formula; case; method; remark; result
amorphous In-Ga-Zn oxide (In:Ga:Zn = 1:1:2); O atom (bonded to 1 In, 1 Ga and 1 Zn at 1.89 to 2.03 Å), defect-free, quenched sample 4; HSE06 on r2SCAN geometries; "such values missed their lab check; a learned potential made the glass"; ¹⁷O quadrupolar coupling constant C_Q 4.46 MHz
SiHCl3 on the Si-terminated (111) surface of C54-phase TiSi2; -; r2SCAN+rVV10//rev-vdW-DF2; "the same calculation in rev-vdW-DF2 missed its lab check; an adsorbed state has a lower form, perhaps behind a barrier; a pose with a barely broken bond is lower; some starts fell apart, so it may be short-lived"; "surface binding energy of the adsorbate, E_b (negative if bound) -0.38 eV; formation energy relative to HCl(g), SiH4(g) and H2(g) -2.91 eV"
amorphous InGaZnO4 of low density (5.53 g/cm³); "In atom (neighbours O at 2.07, 2.08, 2.09, 2.23, 2.27 and 2.49 Å; nearest metal Zn at 3.05 Å; 4.7 Å from the defect) at an O vacancy (charge +1; the missing O was bonded to 1 In, 1 Ga and 2 Zn; nearest metals Ga at 1.8 Å, Zn at 2.0 Å, In at 2.3 Å, Zn at 2.6 Å and Ga at 3.5 Å)"; LAK on r2SCAN geometries; "not checked against measurements; a learned potential made the glass; the isotropic part lacks core polarization; this form is never the stable one in HSE06"; "¹¹⁵In isotropic hyperfine coupling constant 83.0 MHz; weakest principal hyperfine coupling to the indium-115 nucleus 81.0 MHz; intermediate-magnitude principal value of the ¹¹⁵In hyperfine tensor 81.0 MHz; principal value of A(¹¹⁵In) with the largest magnitude 88.0 MHz"
one carbon atom introduced into the amorphous Ta36Si14N50 structure; in one cell, at the most stable site, with nearby atoms Si 1.94, Si 1.95, Ta 2.12, Ta 2.15, Ta 2.47 Å away, without zero-point energy; RPBE on rescaled r2SCAN geometries; "not checked against measurements; a learned potential made the glass"; solution energy at the most stable site (per atom, from diamond) 0.13 eV
CCHCHCHCC(ads) → CCHCHCHC(ads) + C(ads) on mixed-terminated (Al/Sc) Al3Sc(111); -; harmonic transition-state theory on RPBE//rev-vdW-DF2; an adsorbed atom has sunk below the surface; lg(k_rev/s⁻¹) at 300 °C, site-normalised, unit coverages 3.1
the reaction W(CH3)F5* + H* → WF5* + CH4* on W(110); -; harmonic transition-state theory on optB88-vdW//rev-vdW-DF2; "the same calculation in rev-vdW-DF2 missed its lab check on barriers; only an estimate, as no saddle converged"; "log10 k_fwd (s⁻¹ per site, unit coverages) at 200 °C 12.8; log10 k_fwd (s⁻¹ per site, unit coverages) at 300 °C 13.0; log10 k_fwd (s⁻¹ per site, unit coverages) at 400 °C 13.1; lg(k_rev/s⁻¹) at 300 °C, site-normalised, unit coverages 3.1"
elementary step cyclo[CCHCHCHCHCH]* + O* -> cyclo[CCCHCHCHCH]* + OH* on the Ru(0001) surface; -; RPBE//rev-vdW-DF2; -; activation energy relative to the separately adsorbed reactants 1.72 eV
clean and atomically smooth fcc Rh(110) surface; primitive 2D unit cell of the surface; r²SCAN; -; Δd_12/d_12 -9.9 %
isolated slab with 6 metal-atom layers built from bulk P21/c ZrO2 in the (-111) orientation; bare, doped with 1 Si for Zr per 44 Å² cell, dopants in the outermost cation layer; r2SCAN+rVV10; not checked against measurements; "ΔE_sol (reactant α-cristobalite, product m-ZrO2) 0.932 eV per Si; dopant-induced shift in the vacuum-level step ΔE_vac (dopant side minus far side) 0.70 eV"
threefold-coordinated Si with a dangling bond and three Si neighbours near the interface of SiO2 with Si0.75Ge0.25(001) pseudomorphically strained to Si; 0.8 Å into the Si0.75Ge0.25 from interface 2, total charge 0, reaction: Si-H + H2O → Si-OH + H2; r2SCAN+rVV10; "one path at one site in one model; not checked against measurements"; "forward energy barrier 1.21 eV; reverse barrier 1.41 eV; reaction energy ΔE_r (E_FS − E_IS) -0.19 eV"
gas-phase dissociative electron attachment e⁻ + AlEt2Cl → AlEt2⁻ + Cl; -; CCSD(T)//ωB97X-D3(BJ); not checked against measurements; thermochemical threshold at 0 K 4.19 eV
clean (111) surface of copper; "surface Cu atom (bonded to 9 Cu, and to Si of the adsorbate; level with the adsorbate-free surface's top heavy atom; Cu-Cu 2.48 to 2.58 Å, Cu-adsorbate Si 2.79 Å) beside reacted Si(nPr)Cl3 (split into C3H7Cl2Si (on Cu) and Cl (on Cu)), coverage 1.14 × 10¹⁴ cm⁻²"; PBEsol ΔSCF on r2SCAN+rVV10 geometries; "its lab check passed, but had no case like this; other products may be lower"; "binding energy E_b of the copper 2p3/2 level with respect to the Fermi energy after calibration to one experimental line 932.61 eV; ΔE_B(Cu 2p3/2) relative to the substrate line -0.20 eV"
polar orthorhombic (Pca21) HfO2 with Mg on 3.12% of the cation sites and compensating vacancies on 1.56% of the O sites; (111) film at 0% biaxial strain, one quasi-random Hf31MgO63 cell, uniform polarization reversal with oxygen crossing the cation planes, through Pbcm; r2SCAN+rVV10; -; "volume per cation at the transition state 32.59 Å³; theoretical band gap E_g (at the transition state) 3.99 eV"
gas-phase dissociative electron attachment e⁻ + MoCpH(CO)3 → MoCp(CO)3⁻ + H; -; B2GP-PLYP-D3(BJ)//ωB97X-D3(BJ); not checked against measurements; thermochemical threshold at 0 K 0.10 eV
fragmentation of an isolated P(SiH3)2 molecule into P(SiH3)⁻ and SiH3 upon electron attachment; -; CCSD(T)//ωB97X-D3(BJ); not checked against measurements; thermochemical threshold at 0 K 1.23 eV
atomic Cl adsorbed on Si-terminated hexagonal MoSi2(10-11); -; RPBE//rev-vdW-DF2; the same calculation in rev-vdW-DF2 missed its lab check; "surface binding energy of the adsorbate, E_b (negative if bound) -3.03 eV; formation energy referenced to gas-phase HCl and H2 -0.83 eV"